Simulation summary

In experiments on Sb2Te3 (rhombohedral, R-3m), the formation enthalpy is -56.5 kJ/mol (298 K). PET-OMat-S (machine-learned potential) predicts that β-antimony(III) telluride (remark: doubtful: it includes the strain energy of another functional's geometry) has a formation energy of -0.05 eV/atom. DFT (LDA) gives Ta2Nb3As5 (space group C2/m) (remark: doubtful: it includes the strain energy of another functional's geometry) a formation energy of -0.25 eV/atom. DFT-PBEsol gives Sc$_2$InGaO$_6$ (space group P$\bar{6}$m2) (remark: doubtful: it includes the strain energy of another functional's geometry) a formation energy of -2.60 eV/atom. DFT-PBE predicts that L10 NiCu (space group P4/mmm) has a formation energy of 0.05 eV/atom.